Calculated properties

| compound | space group | case | method | remark | result |
|---|---|---|---|---|---|
| Bi adatom on free-standing 1H-MoSe2 monolayer with a Mo monovacancy | - | - | RPBE on r²SCAN+rVV10 geometries | the same calculation in r2SCAN+rVV10 missed its lab check | E_ads at the most favorable site, referenced to the isolated atom, positive for binding 2.50 eV; energy of the transition state for crossing the sheet, with the free atom as zero -0.36 eV; ΔE at the most stable site, relative to an adatom on the defect-free sheet -2.54 eV; E_TS for penetration vs. adatom on the pristine sheet -0.40 eV |
| clean Rh(111) | - | O atom (in CO; bonded to C; one of 2 alike) of reacted W(CO)6 (split into C4O4W (on Rh) and 2 × CO (on Rh)), adsorption density 1.01 nm⁻² | r²SCAN on r²SCAN+rVV10 geometries | other products may be lower | net Bader charge of the oxygen atom in the ground state -1.08 e; Bader charge on O in the core-hole state, including the charge of the hole -0.72 e; Bader electrons gained by the adsorbate upon core-hole creation (overestimates the charge transfer) 0.93; initial-state O 1s CLS range over like atoms (max − min) 0.12 eV |
| thermal ALD of Ru on Ru(0001) from Ru(C6H6)(tmm), then chd | - | doses: 10 Pa for 2 s then 100 Pa for 10 s, with 5 s purges, chd: 1,3-cyclohexadiene, tmm: trimethylenemethane | a mean-field microkinetic model on r²SCAN+rVV10//rev-vdW-DF2 (worse than guessing on published processes) | this model missed its lab check; the model has no sink for the precursor's carbon, so any that stays limits growth; self-limited growth, with solid C favoured | net growth per cycle of ruthenium at a deposition temperature of 300 °C 0.48 atoms/nm² |
| AlSb | F-43m | Sn on Al's site, charge +1, no free-carrier scattering, 1e20 defects/cm³, 300 K, relaxation-time approximation | r²SCAN + T-matrix and Boltzmann transport | this method missed its lab check on dopants that give free carriers; the defect's scattering is probably a little low | frequency below which phonons contribute 50% of κ_L 1.5 THz; phonon mean free path ℓ at which the normalised accumulated κ is 50% 190 nm |